First-principles data

A V_F^{×} center in NaSrRhF6 in #149 (27-atom simulation cell) was studied in DD-r2SCANH, where its theoretical maximum gap around the Fermi energy equals 7.082 eV, its theoretical ε(lowest unoccupied) − ε(highest occupied) equals 7.082 eV, its net spin magnetic moment per cell equals 1 Bohr magnetons and its largest local spin magnetic moment μ$_{spin}$ equals 0.711 Bohr magnetons.